Computed values

At the TASK on r2SCAN geometries level, cubic BN (F-43m) with Ge on 1.56% of the N sites (1.3×10²¹ cm⁻³) (periodic array of neutral dopants, at the undoped r2SCAN lattice, site symmetry 3m, no spin-orbit coupling) (remark: not checked against measurements; another form is close in energy, and other methods may prefer it) shows a theoretical mean energy of the second-lowest minority-spin Ge p level in the gap (above the valence band edge) of 2.97 eV, a theoretical bottom of the second-lowest minority-spin Ge p level in the gap (above the valence band edge) of 2.81 eV, a theoretical top of the second-lowest minority-spin Ge p level in the gap (above the valence band edge) of 3.21 eV, a filling of the second-lowest minority-spin Ge p level in the gap of 0.0 % and a share on Ge of the second-lowest minority-spin Ge p level in the gap of 37 %.